First-principles data

B2GP-PLYP-D3(BJ)//ωB97X-D3(BJ) gives gaseous CoI⁻ (quartet, anion of: cobalt monoiodide) (remark: the doublet is spin-contaminated, so the true gap may differ much; a ground state's spin is unsure) an electronic energy of the doublet relative to the quartet of -0.13 eV.
DFT (PBEsol) predicts that zinc-doped tetragonal Hf$_{0.5}$Zr$_{0.5}$O$_2$ (space group P42/nmc) with Zn on 3.12% of its cation sites and compensating vacancies on 1.56% of its O sites (in-plane lattice fixed to the polar phase's (111) plane at 0% biaxial strain, most stable orientation of this phase, one Zr$_{16}$Hf$_{15}$ZnO$_{63}$ special quasirandom structure) (remark: not checked against measurements) has a shortest edge of the pseudocubic cell of 5.065 Å, a middle edge of the pseudocubic cell of 5.066 Å and a longest edge of the pseudocubic cell of 5.179 Å.
HSE06 hybrid DFT gives Va$_{C}$ in diamond (C) (μ$_{tot}$(q = +2) = 0 μB, μ$_{tot}$(q = +1) = 1 μB) (remark: such values missed their lab check) an emission width at 0 K (electron capture at charge +2) of 0.25 eV.
optB88-vdW//r2SCAN+rVV10 predicts that SiH2I2 adsorbed on a full inhibitor layer of (dimethylamino)trimethylsilane (bound by SiMe3(NMe2) → SiC5H14N* + ½ H2; 2.0 per nm²) on pristine W(110) (in-plane cell area 1.48 nm²) (remark: not checked against measurements) has a molecular adsorption energy (negative if bound) of -0.56 eV.
HSE06-D3//r2SCAN+rVV10 predicts that SiH3Cl adsorbed on fluorinated monoclinic HfO2(-111), with 18.3 F per nm² (coverage 0.76 per nm², intact) (remark: not checked against measurements; the surface is metastable, as it has a lower form) has an adsorption energy (negative if bound) of -0.50 eV.
RPBE//rev-vdW-DF2 predicts that the surface reaction CH$_2$CHCHO_ads → CHCHCHO_ads + H_ads on single-crystal Cu(111) (remark: not checked against measurements) has a reaction energy (each species adsorbed separately) of 0.39 eV.
DFT (PBEsol) gives orthorhombic NiPdTe (Pnma) (r²SCAN geometry, b < c < a setting) a product ρλ of resistivity and mean free path (constant mean free path, along a) of 22.6 ×10⁻¹⁶ Ω m², a product ρλ of resistivity and mean free path (constant mean free path, along b) of 12.3 ×10⁻¹⁶ Ω m², a product ρλ of resistivity and mean free path (constant mean free path, along c) of 17.8 ×10⁻¹⁶ Ω m² and a product ρλ of resistivity and mean free path (constant mean free path, from the conductivity's mean over directions) of 16.5 ×10⁻¹⁶ Ω m².
PBE0-D3(BJ)//ωB97X-D3(BJ) gives the gas-phase dissociative electron attachment e⁻ + SiFCl2 → SiFCl + Cl⁻ (remark: not checked against measurements) a thermochemical threshold energy at 0 K of -0.61 eV.